[r²SCAN on HSE06 geometries] corundum (aluminum oxide), Hf_Al–Hᵢ pair, charge -1, spin 1/2, about C1 symmetry, nucleus: H with 1 Al at 1.69 Å and 1 Hf at 1.76 Å, part of the defect, 1.76 Å from the atom with the most spin: isotropic component of the ¹H hyperfine tensor = -18.1 MHz, axial component b of the ¹H hyperfine tensor (with A∥ = a + 2b) = 6.90 MHz, net unpaired spin inside the atomic Voronoi polyhedron = 0.066 electrons
[PBEsol on HSE06 geometries] wurtzite AlN in P63mc, Si on Al's site next to a vacancy of N, charge +1, spin 1/2, about Cs symmetry, nucleus: Al with 3 N at 1.87 to 1.89 Å, 3.2 Å from the atom with the most spin (remark: the isotropic part lacks core polarization): isotropic ²⁷Al HFCC = 73.0 MHz, b(²⁷Al) = (A_∥ − A_iso)/2 = 7.38 MHz